Simulation summary

crystal	method	d_min(O–Ir), adsorbate O to surface Ir [Å]	d_min(C–Ir), adsorbate C to surface Ir [Å]	O-C bond length of the adsorbed species [Å]	length of the longest C-C bond within the adsorbed species [Å]
cyclo[CH(O)CHCH2CH2CHCH] adsorbed on Ir(211)	rev-vdW-DF2	2.00	2.10	1.42	1.54